DFT results

Q: What does PBEsol give for KAgH2O2 [Pma2]?
A: The ΔHf is -0.93 eV atom⁻¹.

Task: estimate the HSE06@PBE result for sibirskite (CaHBO3) (+2% biaxial strain in (001), no Poisson relaxation).
Answer: computed band gap 6.49 eV

Task: estimate the PBEsol result for Ba2ZrTiO6 [P4/mmm, tetragonal] (-1.6% equibiaxial strain in (100)).
Answer: volume per atom 13.3 Å3/atom

Task: estimate the MACE-MPA-0 (machine-learned potential) result for SnSiSe4 [C2, monoclinic] (+1% biaxial strain in (001), no Poisson relaxation).
Answer: strain energy Es 0.819 meV per atom and average in-plane normal stress (+ tensile, − compressive) 0.384 GPa

Task: estimate the r2SCAN result for Mo5B2Si T2 phase (at 5 GPa).
Answer: volume change -1.694 %

Q: What does LDA give for Pb2SbTaO6 [Amm2] (remark: doubtful: it includes the strain energy of another functional's geometry)?
A: The ΔHf is -1.98 eV atom⁻¹.

Task: estimate the LDA result for HfSn2GeO8 [Cmm2, orthorhombic] (uniaxial strain ε = -3% along [100]).
Answer: unit cell dimension a 6.381 angstrom, lattice constant b 6.592 angstrom, unit cell dimension c 6.325 angstrom, ρ 7.696 g/cm3, mean nearest-neighbor separation 1.936 angstrom and shortest bond length from Ge to its first coordination sphere 1.848 angstrom

Q: What does PBE give for YInAlN3 [I4mm]?
A: The computed smallest direct gap is 1.097 eV.

Q: What does PBE give for TiNbAl6 [C2/m, monoclinic] (-3.6% equibiaxial strain in (100))?
A: The computed band gap is 0.00 eV.

Q: What does r2SCAN give for Al2NP [P3m1, trigonal]?
A: The Hill shear modulus is 67.81 GPa, the VRH Young's modulus is 171.7 GPa, the elastic stiffness constant C11 is 209.1 GPa, the elastic stiffness constant C12 is 75.29 GPa, the elastic stiffness constant C13 is 64.78 GPa and the elastic stiffness constant C33 is 276.9 GPa.

Q: What does PBE give for Ag2CuSn [Pm, monoclinic]?
A: The unit cell dimension a is 5.161 angstrom, the lattice constant b is 4.668 angstrom, the unit cell dimension c is 5.951 angstrom, the ρ is 9.223 g/cm3, the mean nearest-neighbor separation is 2.816 angstrom and the angle between the a and c axes of the conventional cell is 91.51 °.

Q: What does LDA (VWN) give for Co2MnTi [Fm-3m, cubic] (with the lattice vectors of Co2MnGa)?
A: The density of states within about 0.2 eV of the Fermi energy is 0.533 states/eV per atom, the average Fermi velocity is 2.659 10⁵ m/s, the spin polarization near EF is 25.76 % and the largest local magnetic moment (spin contribution) is 2.828 Bohr magnetons.